formula & case & method & remark & result \\
\hline
bare W(110) surface & reaction Hf(NMe2)4 → C8H23HfN4* + H* (by C-H scission; Hf(NMe2)4 = tetrakis(dimethylamido)hafnium) at a full inhibitor layer of (dimethylamino)dimethyl(3,3,3-trifluoropropyl)silane (bound by SiMe2(C2H4CF3)(NMe2) → SiC6H13NF3* + CH3*; 1.3 per nm²), 1.48 nm² cell, gas at 10 Pa & transition-state theory on r2SCAN+rVV10 & not checked against measurements; an unconfirmed saddle; the inhibitors move aside, over an unknown barrier; with estimated vibrations & Arrhenius Ea of the reaction from the adsorbed state at 250 °C 0.39 eV; log10 of the forward prefactor in s⁻¹ at 250 °C, with the adsorbed state as the initial state 8.5; log10 of the surface reaction rate constant relative to the adsorbed state, k in s⁻¹, T = 250 °C 4.8; log10(k_−1/s⁻¹) for the reverse step at 250 °C 5.9; log10 of the reactive sticking coefficient at 250 °C -4.6 \\
amorphous HfO₂ with 6.7×10¹⁴ OH/cm² & reaction Hf(NEtMe)4 → HfC12H32N4(H)* (in which the surface's O-H bond parts, with what it took from the surface in brackets; Hf(NEtMe)4 = tetrakis(ethylmethylamido)hafnium) at a full inhibitor layer of bis(dimethylamino)dimethylsilane (bound by SiMe2(NMe2)2 + H* → SiC4H12N* + C2H7N; 1.7 per nm²), 1.19 nm² cell, gas at 10 Pa & transition-state theory on optB88-vdW//r2SCAN+rVV10 & not checked against measurements; one patch of a glass that a learned potential made; with estimated vibrations & log10 of the surface reaction rate constant relative to the adsorbed state, k in s⁻¹, T = 250 °C 6.6; log₁₀ of the forward reaction rate per surface site (s⁻¹) at 250 °C, back reaction ignored 1.9 \\